Simulation summary

Within r2SCAN+rVV10, SiMe3F adsorbed on bare TiN(100) (non-dissociative adsorption, θ = 0.86 nm⁻²) is found to have a net Bader charge on the adsorbate of -0.06 e and a work function change on adsorption of -0.66 eV. the reaction C2H5* → C2H4* + H* on Si-terminated C54-TiSi2(111) was studied in r2SCAN+rVV10//rev-vdW-DF2 (remark: the same calculation in rev-vdW-DF2 missed its lab check), where its activation barrier from the adsorbed reactant equals 1.46 eV. Within r2SCAN meta-GGA, an O atom (bonded to 4 Zn; 3.75 Å from the defect) at an O vacancy holding two H (charge 0; as two H on metals; the missing O was bonded to 1 In, 1 Ga and 2 Zn; nearest metals Ga at 1.9 Å, Zn at 2.1 Å, Zn at 3.1 Å, In at 3.3 Å and In at 3.4 Å) in amorphous InGaZnO4 (cooled at 270 K/ps) (remark: not checked against measurements; a learned potential made the glass; includes a lasting rearrangement of the glass; with the core hole its sign may differ) is found to have an initial-state O 1s binding-energy shift (relative to its element's mean in the defect-free film) of -0.04 eV and an initial-state O 1s binding-energy shift (relative to the same atom without the defect) of -0.48 eV. Within G0W0 from r2SCAN + r2SCAN+rVV10 relaxation energies, a Ge atom occupying a Mo lattice site (GeMo) in 2H-MoSe2 (space group P6_3/mmc) (remark: not converged with the cell's size; not checked against measurements) is found to have a transition level above valence band (-1/-2) of 0.93 eV.